Calculated properties

HSE06 run on near-interface O vacancy in SiO2/4H-SiC(1-100), z = 3.2 Å into a-SiO2 (z = 0 at interface 2), bonding neighbors: 2 Si (remark: one site in one model; not converged with the cell's size; this method missed its lab check) finished: +2/0 CTL referenced to the 4H-SiC VBM = 0.12 eV, EC − ε(+2/0) of 4H-SiC = 3.01 eV, (+2/0) charge transition level above the VBM of amorphous SiO2 = 2.54 eV, thermodynamic transition level (+2/0), energy below the conduction band minimum of amorphous SiO2 = 4.94 eV